Computed values

Formula, Symmetry, Method, net magnetic moment μ [μ_B/atom]
cobalt orthosilicate, I-42m, LDA, 0.9